SevenNet-l3i5 (machine-learned potential) gives Ba2La6Te5S3 (Imm2) a highest zone-centre vibration of the computed cell of 225.6 cm⁻¹ and an energy of mixing from BaLa3Te4 and BaLa3S4 in the Cmmm structure of 77.92 meV/atom.